Computed values

At the LAK ΔSCF on r2SCAN geometries level, a Zn atom (neighbours O at 1.98, 2.12, 2.14 and 2.20 Å; H at 1.64 Å; nearest metal Zn at 2.69 Å; 1.64 Å from the defect) at an O vacancy holding one H (charge -1; as H on metal; the missing O was bonded to 1 In, 1 Ga and 2 Zn; nearest metals Zn at 1.9 Å, Zn at 2.1 Å, In at 2.7 Å, Ga at 2.7 Å and Zn at 3.1 Å) in InGaZnO4 in the amorphous phase (remark: not checked against measurements; a learned potential made the glass; metals trap two of the electrons, and in HSE06 such forms are almost never as stable as charge +1; without the cell's charged background, about 0.2 eV higher per unit of positive charge) shows a core-level Zn 2p binding-energy shift (relative to its element's mean in the defect-free film) of 0.05 eV.